Li4BaAs2 (No. 166), temperature: 300, doping: 20 by r2SCAN's bands with HSE06+D3's correction to the gap (with spin-orbit coupling) -> calculated signed energy gap E_g including SOC (negative for overlapping bands) 1.07 eV